With HSE06 hybrid DFT, we obtain for a neutral Pt vacancy (8-fold site) in Ca2TaPt3Ge4 [P-4m2] (30-atom cell) a density of states within about 0.4 eV of the Fermi level of 0.337 states/eV per atom.

Calculations on Nb substituting for Ta in TaW7 [P4/mmm] (1 in 4) with HSE06 hybrid DFT yield a density of states within about 0.4 eV of the Fermi level of 0.293 states/eV per atom.

Calculations on a neutral Pt-on-Hf antisite in Hf2Pt9Ga [P4/mmm] (24-atom cell) with N12 yield a density of states within about 0.4 eV of the Fermi level of 0.755 states/eV per atom.

Calculations on Sr5Ge2Sb [Fmmm] with r2SCAN meta-GGA yield a density of states within about 0.4 eV of the Fermi level of 0.285 states/eV per atom.

With optB88-vdW, we obtain for Sc3Au3ZnSn2 [Amm2] a density of states within about 0.4 eV of the Fermi level of 0.455 states/eV per atom.

With HSE06 hybrid DFT, we obtain for Re incorporated on the Mn sublattice in MnCrV3 [C2/c] (1 of 6 replaced) a density of states within about 0.4 eV of the Fermi level of 0.547 states/eV per atom.

Calculations on Sr2AgCuBiAs [Cm] with GGA-PBEsol yield a density of states within about 0.4 eV of the Fermi level of 0.149 states/eV per atom and an energy of mixing from Sr2AgCuAs2 and Sr2AgCuBi2 in the P-6m2 structure of 16.32 meV/atom.

With GGA-PBEsol, we obtain for N incorporated on the C sublattice in Zr2ScMgC [P4/mmm] (1 of 6 replaced) a density of states within about 0.4 eV of the Fermi level of 0.687 states/eV per atom.

With optPBE-vdW, we obtain for a neutral Ni vacancy (site 2 of 4) in Ni8LaCa3 [R3m] (36-atom supercell) a density of states within about 0.4 eV of the Fermi level of 0.758 states/eV per atom.

Calculations on Mo3NbS7Se [Cm] with BEEF-vdW yield a density of states within about 0.4 eV of the Fermi level of 0.311 states/eV per atom.

Calculations on Mn substituting for Cr (site 2 of 2) in Cr2WMoC4 [Pmm2] (1 in 8) with BEEF-vdW yield a density of states within about 0.4 eV of the Fermi level of 0.300 states/eV per atom.

With GGA-PBEsol, we obtain for Ga incorporated on the Au sublattice in AuRh2Ba5 [Fmmm] (1 of 4 replaced) a density of states within about 0.4 eV of the Fermi level of 0.661 states/eV per atom.

Calculations on Co2Cu3AgAl4 [Amm2] with GGA-PBEsol yield a density of states within about 0.4 eV of the Fermi level of 0.781 states/eV per atom, a spin polarisation near the Fermi level of -53.84 %, a largest spin moment on one atom of 1.572 μB and an energy of mixing from CoCu2Al2 and CoAg2Al2 in the I4/mmm structure of 13.90 meV/atom.

With WC, we obtain for Zn substituting for Ni in Ni4Si [I4/m] (25% Zn) a density of states within about 0.4 eV of the Fermi level of 0.503 states/eV per atom.

With HSE12s, we obtain for a neutral Pd vacancy (13-fold site) in MgPd5Zn2 [I4/mmm] (32-atom cell) a density of states within about 0.4 eV of the Fermi level of 0.185 states/eV per atom.

With v2-sregTM, we obtain for Y8C3NSe4 [R-3m] a density of states within about 0.4 eV of the Fermi level of 0.169 states/eV per atom.

With r2SCAN+SOC, we obtain for In incorporated on the Ga sublattice in GaCu2La2 [P4/mbm] (1 of 6 replaced) a density of states within about 0.4 eV of the Fermi level of 0.685 states/eV per atom.

Calculations on ZnRh2B [P21/m] with GGA-PBEsol yield a density of states within about 0.4 eV of the Fermi level of 0.380 states/eV per atom.

Calculations on Al4Cu2Ag [R-3m] with r2SCAN+SOC yield a density of states within about 0.4 eV of the Fermi level of 0.271 states/eV per atom.

With BEEF-vdW, we obtain for Zn incorporated on the Pd sublattice in PdHf [Cmcm] (1 of 12 replaced) a density of states within about 0.4 eV of the Fermi level of 0.824 states/eV per atom.

With r2SCAN meta-GGA, we obtain for Ni4YB [P6/mmm] a density of states within about 0.4 eV of the Fermi level of 0.558 states/eV per atom.

Calculations on Cu2GeTe3 [Cm] with HSE06 hybrid DFT yield a density of states within about 0.4 eV of the Fermi level of 0.100 states/eV per atom.

Calculations on WTe2 [Pmn21] with mBEEF yield a density of states within about 0.4 eV of the Fermi level of 0.222 states/eV per atom.

Calculations on Ga substituting for Ge (site 1 of 2) in SrLaRu2Ge2 [P4mm] (1 in 8) with GGA-PBEsol yield a density of states within about 0.4 eV of the Fermi level of 0.647 states/eV per atom.